DFT results

* CuHg2GaTeS3 [P1]: LDA energy of mixing from CuHg2GaTe4 and CuHg2GaS4 in the I-4 structure 22.19 meV/atom